With r2SCAN+U, we obtain for NaO2Ti in C2/m an electric field gradient (EFG) Vzz at sodium nuclei of -0.86 ×10²¹ V/m², an electric field gradient asymmetry η at the sodium nucleus of 0.22, an absolute value of eQV_zz/h at the sodium nucleus of 2.16 MHz, a highest NQR transition frequency for Na of 1.09 MHz, an electric field gradient (EFG) Vzz at titanium nuclei of -4.29 ×10²¹ V/m² and an electric field gradient asymmetry η at the titanium nucleus of 0.92. With DFT (r2SCAN), we obtain for Mg4Pd2Au3 in C2/m an electric field gradient (EFG) Vzz at palladium nuclei of 5.55 ×10²¹ V/m², an electric field gradient asymmetry η at the palladium nucleus of 0.61, an absolute value of eQV_zz/h at the palladium nucleus of 88.6 MHz and a highest NQR transition frequency for Pd of 25.0 MHz. Calculations on TiNbNi2Si4 in P4mm with DFT (r2SCAN) yield an electric field gradient (EFG) Vzz at titanium nuclei of -1.63 ×10²¹ V/m², an electric field gradient asymmetry η at the titanium nucleus of 0.00, an absolute value of eQV_zz/h at the titanium nucleus of 9.75 MHz, a highest NQR transition frequency for Ti of 2.09 MHz, an electric field gradient (EFG) Vzz at niobium nuclei of -3.25 ×10²¹ V/m² and an electric field gradient asymmetry η at the niobium nucleus of 0.00. Calculations on La4Ni3Ge in Pmm2 with DFT (r2SCAN) yield an electric field gradient (EFG) Vzz at germanium nuclei of -2.41 ×10²¹ V/m², an electric field gradient asymmetry η at the germanium nucleus of 0.89, an absolute value of eQV_zz/h at the germanium nucleus of 11.4 MHz and a highest NQR transition frequency for Ge of 1.77 MHz. Calculations on CaPd4SnP2 in P4/mmm with DFT (r2SCAN) yield an electric field gradient (EFG) Vzz at calcium nuclei of -1.57 ×10²¹ V/m², an electric field gradient asymmetry η at the calcium nucleus of 0.00, an absolute value of eQV_zz/h at the calcium nucleus of 1.55 MHz, a highest NQR transition frequency for Ca of 0.332 MHz, an electric field gradient (EFG) Vzz at tin nuclei of 1.87 ×10²¹ V/m² and an electric field gradient asymmetry η at the tin nucleus of 0.00. Calculations on Ba6As2SeS in P21/c with r2SCAN+rVV10 yield an electric field gradient (EFG) Vzz at sulfur nuclei of -1.16 ×10²¹ V/m², an electric field gradient asymmetry η at the sulfur nucleus of 0.83, an absolute value of eQV_zz/h at the sulfur nucleus of 1.94 MHz and a highest NQR transition frequency for S of 1.08 MHz. Calculations on As2CrRh in Pmn21 with DFT (r2SCAN) yield an electric field gradient (EFG) Vzz at chromium nuclei of -2.21 ×10²¹ V/m², an electric field gradient asymmetry η at the chromium nucleus of 0.23, an absolute value of eQV_zz/h at the chromium nucleus of 8.02 MHz, a highest NQR transition frequency for Cr of 4.04 MHz, an electric field gradient (EFG) Vzz at rhodium nuclei of 0.97 ×10²¹ V/m² and an electric field gradient asymmetry η at the rhodium nucleus of 0.85. With DFT (r2SCAN), we obtain for CaCl8Li6 in Fm-3m an electric field gradient (EFG) Vzz at lithium nuclei of -0.023 ×10²¹ V/m², an electric field gradient asymmetry η at the lithium nucleus of 0.89, an absolute value of eQV_zz/h at the lithium nucleus of 0.022 MHz, a highest NQR transition frequency for Li of 0.013 MHz and an electric field gradient (EFG) Vzz at calcium nuclei of 0.00 ×10²¹ V/m².